Simulation summary

WC-type TaN, substitutional Y on the Ta site, 1 in 18 | PET-MAD-S 1.6 (machine-learned potential) | substitutional energy: -0.2 eV